First-principles data

[r²SCAN+rVV10] Pb1 Te3 (#123): bulk modulus = 49 GPa
[r²SCAN+rVV10] La2 S1 Te2 (#36): bulk modulus = 51 GPa
[r²SCAN+U] Al7 Mo1 O32 W8 (#8): bulk modulus = 227 GPa
[r2SCAN] zircon-type SmAsO4: bulk modulus = 135 GPa
[r2SCAN] Ca1 Ni4 Zn1 (#65): bulk modulus = 127 GPa
[r2SCAN] Na2 O6 Ti1 U1 (#146): bulk modulus = 79 GPa
[r2SCAN] aluminate sodalite Sr4Al6WO16 (#217): bulk modulus = 86 GPa
[r²SCAN+rVV10] Sb1 Sc5 Se4 (#71): bulk modulus = 86 GPa
[r²SCAN+U] Ca2AgMn2V3O12 (I41/acd): bulk modulus = 104 GPa
[r2SCAN] Al1 Zn2 Zr2 (#139): bulk modulus = 107 GPa
[r²SCAN+U] B2 Ni1 O6 Zr1 (#148): bulk modulus = 171 GPa
[r2SCAN] In1 O6 Sr2 Ta1 (#14): bulk modulus = 161 GPa
[r2SCAN] Ag3Zn (Cmce): bulk modulus = 104 GPa
[r²SCAN+rVV10] ilmenite-type NaBiO3: bulk modulus = 72 GPa
[r²SCAN+rVV10] Cu1 Ga5 Se8 (#5): bulk modulus = 49 GPa
[r²SCAN+rVV10] talc (Mg3Si4O10(OH)2) (#2): bulk modulus = 58 GPa; vs measured: bulk modulus 35.5 GPa (talc, isothermal, Birch-Murnaghan fit, in situ P-V-T diffraction)